First-principles data

When FeCoPd<sub>2</sub>B<sub>4</sub> (space group #6) is calculated with LDA, the volume is 8.7 Å³/atom. When ordered Ta<sub>0.5</sub>Nb<sub>0.5</sub>As<sub>0.25</sub>P<sub>0.75</sub> (space group #6) (2/2 superlattice) is calculated with PBE, the volume is 16.4 Å³/atom. We ran PBE on HfNbC<sub>2</sub> (space group #187) and found that its volume is 14.0 Å³/atom. When ordered Zn<sub>0.5</sub>Cd<sub>0.5</sub>TiCSe (space group #25) (2/2 superlattice) is calculated with PBE, the volume is 18.9 Å³/atom. When CaLaPbSn<sub>5</sub> (space group #25) (3/3 superlattice) is calculated with PBEsol, the volume is 26.7 Å³/atom. When ordered Al<sub>0.5</sub>Ga<sub>0.5</sub>P (space group #115) (3/3 superlattice) is calculated with PBE, the volume is 20.9 Å³/atom. We ran PBEsol on ScInB2O6 (space group R-3) (1 + 1 superlattice) and found that its volume is 10.2 Å³/atom. When ordered Mo<sub>0.5</sub>W<sub>0.5</sub>O<sub>3</sub> (space group #225) (1/1 superlattice) is calculated with LAK, the volume is 13.9 Å³/atom.